SbGaSeTe2 [R3m], at a pressure of 2 GPa by LDA -> average DOS within approximately ±0.2 eV of the Fermi level 0.229 states/eV per atom
CdAu2Ga [P6_3/mmc] by SevenNet-l3i5 (machine-learned potential) -> formation energy -0.19 eV per atom
FrCrS2 [R-3m], tetrahedral magnetic structure by r²SCAN -> magnetic moment 0.00 μB per atom
InBiSb2O8 [I-4] by HSE06 -> calculated bandgap 3.03 eV
ZrFeCo4 [F-43m], -2.4% (001) biaxial strain by CHGNet 0.3.0 (machine-learned potential) -> average volume per atom 12.5 Å3/atom
CdBH5 [C2/c], -0.5% biaxial strain in the (001) plane by PBEsol -> electron band mass 0.54 m_e
Pb4SnSe4Te [R3m] by LAK -> electron band mass 0.16 m_e
Hf2CoIn [P4/mmm], in the ferromagnetic phase by HSE06 (remark: doubtful: it includes the strain energy of another functional's geometry) -> formation energy -0.28 eV per atom
ZrFeSi [P4/nmm], constrained to the LuFeSi lattice by HSE06 -> bulk modulus B 97 GPa
Zr3HfSe2Te6 [P2/m], +2.4% biaxial strain in the (010) plane by rev-vdW-DF2 -> average DOS within approximately ±0.4 eV of the Fermi level 0.297 states/eV per atom, strain energy E_s 5.934 meV per atom, avg. in-plane stress (+ = tension) 1.271 GPa
PtAg [R-3m] by r²SCAN -> average DOS within approximately ±0.2 eV of the Fermi level 0.618 states/eV per atom, ⟨v_F⟩ 5.845 10⁵ m/s
ordered In0.375Al0.625Sb0.875As0.125 [R3m] by HSE06 -> calculated min. direct gap 0.396 eV
Ta3Nb2C5 [Immm], +1.5% biaxial strain in the (010) plane by r²SCAN -> maximum first-shell Nb–neighbour separation r_max 2.287 Å, relative change in the (010) interplanar spacing -0.469 %
cobalt cyanamide (CoCN2) [P6_3/mmc] by HSE06 -> bulk modulus B 176 GPa
ordered IrGa0.2Al0.8 [P4/mmm], sheared by +3% between the [110] and [001] axes by PBEsol -> average DOS within approximately ±0.2 eV of the Fermi level 0.304 states/eV per atom, strain energy E_s 4.706 meV per atom, tangential stress 3.755 GPa
KIBr2 [R-3m] by HSE06 -> formation energy -1.07 eV per atom
Pt3Ni2CuAl6 [Cmmm], -0.75% (001) biaxial strain by PET-OMat-S (machine-learned potential) -> average volume per atom 13.7 Å3/atom
D03 Fe3Ga by PBEsol+SOC -> average DOS within approximately ±0.2 eV of the Fermi level 0.820 states/eV per atom, largest single-site spin moment (m_max) 2.366 μ_B, magnitude of the largest atomic orbital magnetic moment 0.067 μ_B [measured: ordered moment 2.18 μB (for Fe, 298 K, site D)]
ordered CdS0.25Se0.5Te0.25 [I-42m] by r²SCAN -> Debye temperature from elastic wave velocities 183.2 K
Na2TlPSe4 [I-42m] by PBEsol (remark: without LO-TO splitting) -> highest phonon wavenumber at q = 0 (without LO–TO splitting) 411 cm⁻¹
Ga4NP2Sb [Pm] by PBEsol -> average DOS within approximately ±0.2 eV of the Fermi level 0.167 states/eV per atom
FeIr6Cu [P4/mmm], under uniaxial strain of -1.2% in the [110] direction by LAK -> average DOS within approximately ±0.2 eV of the Fermi level 0.876 states/eV per atom, near-E_F spin polarization -6.14 %, largest single-site spin moment (m_max) 3.326 μ_B
AgCu2AsSO3 [Cm] by MACE-MPA-0 (machine-learned potential) -> wavenumber of the lowest-lying optical phonon at the Brillouin zone centre (negative if imaginary) 31.20 cm⁻¹
Zr4ZnC2Bi [P-6m2] by PBEsol -> average DOS within approximately ±0.2 eV of the Fermi level 0.592 states/eV per atom